Crystal & Symmetry & Case & Theory & Surface energy [J/m²] \\
\hline
RuRh$_2$Pt(100) surface & I4/mmm, No. 139 & 9.5 Å thin film & DFT (r2SCAN) & 2.7 \\
AlVO$_4$(001) surface & C2/m, No. 12 & 18.1 Å thin film & DFT (r2SCAN) & 0.6 \\
Ti$_5$In(010) surface & Amm2, No. 38 & 7.3 Å thin film & DFT (r2SCAN) & 1.8 \\
HfCo$_4$As$_2$(100) surface & P4$_2$/mnm, No. 136 & 10.4 Å thin film & PET-OMat-S (machine-learned potential) & 1.8 \\